Calculated properties

- normal-density SiO$_2$ continuous random network generated by bond switching, one He atom, saddle point at a single cell's diffusion bottleneck, in an Si8O8 ring, centered 2.12 Å from the closest atom of the guest-free glass, closest contact d(He–O) = 2.34 Å: r2SCAN+rVV10 (remark: the glass is a bond-switching model) Bader atomic charge Q(He) -0.02 e, maximum host-atom displacement 0.22 Å, host strain energy 0.06 eV
- glassy ZrO$_2$, one He atom, static geometry at the minimum-energy site of one simulation cell, centre 2.34 Å from the closest atom of the guest-free glass, closest contact He···O = 2.43 Å: r2SCAN+rVV10 (remark: a learned potential made the glass) Bader atomic charge Q(He) -0.03 e, maximum host-atom displacement 0.13 Å, host strain energy 0.03 eV
- TiSi$_2$ (titanium disilicide) [Fddd], interstitial He (He$_{i}$) diffusion, at the energy maximum along the 3D migration pathway, 4 Si and 2 Ti around He, host Si pushed off regular sites: r2SCAN partial charge on helium from Bader analysis -0.13 e, He Bader volume 4.8 Å^3
- TaN (tantalum nitride) [P$\bar{6}$m2], He at an interstitial site, lowest-energy site, He coordinated by 3 N and 6 Ta: r2SCAN partial charge on helium from Bader analysis -0.16 e, He Bader volume 3.0 Å^3